DFT results

| Compound | Space group | System | Theory | Result |
|---|---|---|---|---|
| wurtzite GaN | P63mc | Fe on Ga's site next to P on N's site, charge 0, spin 5/2, about C3v symmetry | PBEsol on HSE06 geometries | combined contribution of all iron atoms to the net spin magnetisation 3.67 electrons; combined contribution of all gallium atoms to the net spin magnetisation 0.24 electrons; combined contribution of all nitrogen atoms to the net spin magnetisation 0.87 electrons; combined contribution of all phosphorus atoms to the net spin magnetisation 0.22 electrons |
| beta-Ga2O3 | - | iron-indium pair (FeGa–InGa), 0 charge state, spin-5/2, at Ga sites with 6 and 6 O neighbors at average distances of 2.00 and 2.00 Å respectively, near-C1 symmetry | r2SCAN on HSE06 geometries | combined contribution of all iron atoms to the net spin magnetisation 4.20 electrons; combined contribution of all gallium atoms to the net spin magnetisation 0.04 electrons; combined contribution of all indium atoms to the net spin magnetisation 0.00 electrons; combined contribution of all oxygen atoms to the net spin magnetisation 0.76 electrons |
| hexagonal La2O3 | - | iron atom occupying a lanthanum lattice site (FeLa), charge state +1, S = 3, approximately Cs symmetry | r2SCAN on HSE06 geometries | combined contribution of all iron atoms to the net spin magnetisation 4.06 electrons; combined contribution of all lanthanum atoms to the net spin magnetisation 0.03 electrons; combined contribution of all oxygen atoms to the net spin magnetisation 1.91 electrons |